SnTiSiO6 in P1 / DFT (PBE) / electron effective mass: 1.30 m_e
monoclinic Al10As2Sb5P3 in Pm / DFT (PBEsol) (remark: doubtful) / electron effective mass: 0.27 m_e